MnFe6Ge2 (P-3m1, No. 164), (10-10) slab
functional: r2SCAN
surface energy: 2.0 J/m2

Ba3Ir2O9 (P63/mmc), (10-10) surface
functional: r2SCAN
surface energy: 0.6 J/m2

Hg2PoS (I-42d, No. 122)
functional: r2SCAN+rVV10
volume: 31 Å³/atom

alpha-GeSe (Pnma)
functional: HSE06 with spin-orbit coupling where it matters, at 300 K
density-of-states mass of the electrons in HSE06: 0.74 mₑ

full-Heusler Mn2TiSi
functional: r2SCAN
shear modulus: 105 GPa
Young's modulus: 272 GPa

Mn2PdO6 (P-31m, No. 162)
functional: r2SCAN+U
formation energy: -1.4 eV/atom

K2SnNb3O9 (P3m1, No. 156)
functional: r2SCAN
net magnetic moment: 0.0 μB/atom

Cu3SnP7 (P21/m), temperature: 600, bands: hse06, carriers: electrons, doping: 19
functional: perturbation theory (r2SCAN)
electronic permittivity, as AMSET was given it: 16.7

Ta4Ru3 (R-3m, No. 166)
functional: PBEsol
net magnetic moment: 0.0 μB/atom

hexagonal WC
functional: r2SCAN
density: 15.61 g/cm³
energy above competing phases: -172 meV/atom
cohesive energy: 7.97 eV/atom
states at Fermi level: 0.14 per eV per atom
measured: density = 15.77 g/cm³ (X-ray), cohesive energy = 376 kcal/mol

Mg14CdZnO16 (P4/mmm)
functional: r2SCAN
volume: 10 Å³/atom

Ca2MgPd2 (Immm, No. 71), (013) slab
functional: r2SCAN
surface energy: 0.8 J/m2

Hf2CN (R-3m, No. 166)
functional: r2SCAN
net magnetic moment: 0.0 μB/atom

ordered Hf0.5Zr0.5C (R-3m, No. 166)
functional: r2SCAN, with independent particles
film's extinction coefficient k at 248 nm: 1.91
film's refractive index n at 248 nm: 2.55

BaMgNi2O6 (R-3, No. 148)
functional: r2SCAN
net magnetic moment: 0.0 μB/atom

ordered PbHf0.75Ti0.25O3 (R3, No. 146)
functional: r2SCAN
net magnetic moment: 0.0 μB/atom

galenobismutite (PbBi2S4), wavelength: 193
functional: HSE06 with independent particles, at long wavelengths
long-wave refractive index by independent particles on HSE06's bands: 3.28
long-wave birefringence by independent particles on HSE06's bands: 0.268

LiZrTe2 (P-3m1, No. 164)
functional: r2SCAN+D4
transmittance of daylight through a film 10 nm thick: 68 %
width of the hyperbolic range of photon energy: 0.30 eV
chroma C*: 13
lightness L*: 57
redness a*: 12
yellowness b*: 6

Fe3Zn (Fm-3m, No. 225)
functional: r2SCAN
volume: 12 Å³/atom

LaZnGaP2O (P-3m1, No. 164), temperature: 300
functional: Boltzmann equation in PET-MAD, on a structure that the potential relaxed and DFT didn't
mean lattice thermal conductivity at 300 K by the Boltzmann equation in a learned potential: 7.56 W/(m K)
lattice thermal conductivity in its best direction at 300 K by the Boltzmann equation in a learned potential: 10.73 W/(m K)
lattice thermal conductivity in its worst direction at 300 K by the Boltzmann equation in a learned potential: 1.23 W/(m K)
ratio of the best direction's lattice thermal conductivity to the worst's at 300 K by the Boltzmann equation in a learned potential: 8.75
mean lattice thermal conductivity with one isotope of each element at 300 K by the Boltzmann equation in a learned potential: 7.90 W/(m K)
mean width of the phonons, as a share of their frequency, at 300 K by the Boltzmann equation in a learned potential: 1.41 %

Zr3C2N (P-3m1, No. 164)
functional: r2SCAN
resistivity at 300 K of a square wire 8 nm wide in r2SCAN: 28.0 μΩ cm

Al2Ti2GeO9 (C2/c, No. 15)
functional: DD-RSH-CAM with spin-orbit coupling
theoretical excess of the least direct gap over the band gap by DD-RSH-CAM: 0.01 eV

Y5SiS4 (I4/m, No. 87)
functional: r2SCAN
density: 4.53 g/cm³
energy above competing phases: 0 meV/atom
cohesive energy: 5.76 eV/atom
states at Fermi level: 0.34 per eV per atom

TiGeSi (C2/c, No. 15)
functional: r2SCAN
shear modulus: 106 GPa
Young's modulus: 251 GPa